Simulation summary

harmonic transition-state theory on optB88-vdW//rev-vdW-DF2 predicts that the bond scission of adsorbed RhCl2 that gives RhCl* and Cl* on rhodium (111) (remark: the same calculation in rev-vdW-DF2 missed its lab check on barriers) has a log10 of the forward rate constant in s⁻¹ at 200 °C of 9.3, a log10 of the forward rate constant in s⁻¹ at 300 °C of 9.9, a log10 of the forward rate constant in s⁻¹ at 400 °C of 10.3 and a common logarithm of the rate constant of the back reaction in s⁻¹ per site, at 300 °C and unit coverages of 11.6.